Computed values

BaZn2AlGe [I4mm]
functional: r2SCAN
ΔEf: -0.37 eV atom⁻¹

Rh2SeSCl2 [Cm]
functional: r²SCAN+rVV10
electron band mass: 0.65 mₑ